First-principles data

| Compound | Symmetry | System | Functional | Remark | Result |
|---|---|---|---|---|---|
| Cu2CdSnTe2S2 | Fmm2 | - | r²SCAN+rVV10 | - | root-mean-square displacement of Cu along one axis at 0 K 0.055 Å; root-mean-square displacement of Cd along one axis at 0 K 0.047 Å; root-mean-square displacement of Sn along one axis at 0 K 0.040 Å; root-mean-square displacement of Te along one axis at 0 K 0.040 Å; root-mean-square displacement of S along one axis at 0 K 0.053 Å |
| FePd₁₃ | C2/m, No. 12 | - | r²SCAN + spin-orbit coupling | - | orbital magnetic moment of iron with spins along [0.35 0 1] 0.057 Bohr magnetons; orbital magnetic moment of iron with spins along [−0.84 0 1] 0.056 Bohr magnetons |
| Ba₈RhAu₂ | C2/m, No. 12 | - | r²SCAN+rVV10 | - | plasma frequency 1.75 eV; v_F,rms 2.77 ×10⁵ m/s; ρ_0 × λ 47.3 ×10⁻¹⁶ Ω m²; minimum unscreened plasma frequency 1.59 eV; ω_p,max 1.87 eV; ρλ product along the best axis 44.0 ×10⁻¹⁶ Ω m² |
| Mg3Si4O10(O2) | Cc | - | r²SCAN+rVV10 and r²SCAN | - | electron Fröhlich coupling constant 8.06 |
| Ba₈BiP₄ | F4̄3m, No. 216 | - | r²SCAN+rVV10 | - | Ba 5p electron count per atom (filled states) 6.0; barium 5p band centre (filled states only, valence band top at zero) -13.58 eV; Bi 6s electron count per atom (filled states) 1.8; bismuth 6s band centre (filled states only, valence band top at zero) -9.37 eV; Bi 6p electron count per atom (filled states) 4.9; bismuth 6p band centre (filled states only, valence band top at zero) -0.72 eV |
| rubidium tetraperoxotantalate | I4̄2m, No. 121 | T = 300 K | r2SCAN | - | thermal-conductivity-weighted median phonon group velocity 1.5 km/s |
| ZnInON | Pmc2₁, No. 26 | - | r2SCAN | - | root-mean-square displacement of Zn along one axis at 298 K 0.087 Å; root-mean-square displacement of In along one axis at 298 K 0.079 Å; root-mean-square displacement of O along one axis at 298 K 0.085 Å; root-mean-square displacement of N along one axis at 298 K 0.082 Å |
| amorphous Si80La20 oxynitride with 21% N | - | - | r²SCAN+U with HSE06's shift | a learned potential made the glass | computed band gap energy by the Tauc method 5.104 eV; refractive index at 633 nm 1.719 |
| Zr2Br3Cl3 | P-62m | - | r²SCAN+rVV10 shifted to the HSE06 gap | - | coefficient of direct absorption for 589 nm light 22 per μm |
| SrLaPdAu | Amm2, No. 38 | - | r2SCAN | - | gold electric field gradient (V_zz) 10.9 ×10²¹ V/m²; η of the EFG at Au 0.00; Au NQCC (absolute value) 145 MHz; highest Au NQR frequency 72.3 MHz |
| Mg₄RhAu₂ | R3̄m, No. 166 | Mössbauer signal from 197Au nuclei | r2SCAN | - | Au quadrupole splitting -0.56 mm/s; gold electric field gradient (V_zz) -5.26 ×10²¹ V/m²; η of the EFG at Au 0.00 |
| V2Ir5Pt | Amm2 | - | r2SCAN | - | platinum electric field gradient (V_zz) -5.32 ×10²¹ V/m²; η of the EFG at Pt 0.47 |
| RhPt₃ | I4/mmm, No. 139 | - | r²SCAN + spin-orbit coupling | - | orbital moment μ_L of Rh for spins parallel to the c axis 0.023 Bohr magnetons; Rh orbital magnetic moment (spin quantization axis along a) 0.038 Bohr magnetons |
| yttrium oxytelluride | I4/mmm, No. 139 | substitutional N impurity at the O site (N_O), Δμ at the growth limit of lowest defect ΔH_f | r²SCAN with HSE06 band edges | - | formation energy ΔE_f with the Fermi level at the center of the bandgap 0.54 eV |
| Ga₄Se₃S | P6₃mc, No. 186 | holes | HSE06 + spin-orbit coupling | - | thermopower S with 1e+21 carriers/cm³ at 600 K 31 μV/K |
| Fm-3m KCl(100) on R-3m GeSb2Te4(0001) | - | - | r²SCAN+rVV10 with HSE06 band edges | this method missed its lab check | electron barrier from GeSb₂Te₄ into KCl 3.67 eV |